Crystal; Space group; Case; Method; Remark; Result
perovskite BaZrO3 with 1 Al and 1 Ta both substituting for Zr per 8 formula units; -; lowest arrangement found, stress-free, space group Pm-3m, pseudocubic axes a ≤ b ≤ c; DFT (PBEsol); "not checked against measurements; its symmetry isn't settled"; "unit-cell edge length a 4.133 Å; cell parameter along the b axis 4.133 Å; lattice parameter c 4.133 Å; formula unit volume Vfu 70.61 Å3; average cation–anion–cation bond angle between linked octahedra 180.0 deg"
amorphous In-Zn oxide (In:Zn = 5:1); -; O atom (bonded to 3 In at 2.04 to 2.28 Å), defect-free, quenched sample 6; HSE06 on r2SCAN geometries; "such values missed their lab check; a learned potential made the glass"; C_Q(¹⁷O) 5.25 MHz
gaseous GeClBr; -; name: bromochlorogermylene; binary-encounter-Bethe (BEB) theory on G0W0 levels//ωB97X-D3(BJ); not checked against measurements; incident electron energy at maximum ionization cross section 60 eV
V_O + H near the HfO2/Si(001) interface; -; 6.5 Å deep in a-HfO2 from interface 1 (top (001) surface of Si); HSE06 hybrid DFT; "one site in one model; one charge is only metastable; the passivant doesn't stay bonded at the defect; an unsure charge correction; its depth differs with its charge; this method missed its lab check"; Fermi energy relative to the Si VBM at which charge states +3 and +1 are equally stable -0.08 eV
an α-In2Se3-type monolayer of AlGaSe3 (Se-Al-Se-Ga-Se from the bottom); -; the polar form is the one with its fourfold metal below, in a form with sixfold metals and the middle anion centred (AbCaB), on its own relaxed lattice; DFT-LDA; not checked against measurements; energy relative to the polar form -18.30 meV per 5-atom cell
adsorbed layer of C atoms on Rh(100); -; periodic surface cell of 1.16 square nanometres; optB88-vdW//rev-vdW-DF2; "the surface itself rearranges; the thin slab's top layer has slid"; "integral formation energy per adsorbate at 13.8 nm⁻², CH4(g)/H2(g) references 1.47 eV; integral formation energy per adsorbate at 17.2 nm⁻², CH4(g)/H2(g) references 1.62 eV"
Si–O bond cleavage in Si(OH)3-OSi(OH)3 (a cluster model of SiO2) by H3PO4 together with H3O⁺ in aqueous solution; -; associative route in 1 M pre-associated etchant with 3 extra explicit solvent waters, an alternative to the lowest-lying route located; r2SCAN-D4/SMD//B3LYP-D4; this method missed its lab check; Gibbs energy of activation at 25 °C taken as the largest increase from the reactants or any preceding minimum 72.8 kJ mol⁻¹
cubic carbon (C); Fd-3m; zinc on a lattice site (Zn_C), total magnetic moment 2 μB for q = 0 and 1 μB for q = -1; HISS; "the spin is unsure; such values missed their lab check"; "energy released on relaxing charge state 0 from the equilibrium geometry of charge state -1 to its own 0.18 eV; HR factor, q = 0, starting at the q = -1 geometry 2.7; energy of the effective phonon mode at charge 0, 1D configuration coordinate for the 0/-1 transition 68 meV; energy released on relaxing charge state -1 from the equilibrium geometry of charge state 0 to its own 0.19 eV; HR factor, q = -1, starting at the q = 0 geometry 2.7; energy of the effective phonon mode at charge -1, 1D configuration coordinate for the 0/-1 transition 72 meV"